Compound  Method  Result
tetragonal K2UO4(001) covered by cubic NaBr(100)  r2SCAN+rVV10  separation work 0.434 J/m^2; shortest film–substrate distance 2.61 Å; dipole potential step across the interface 1.93 eV
Pt(001) on top of TiO2(101) (rutile type)  r2SCAN+rVV10  interface spacing 1.64 Å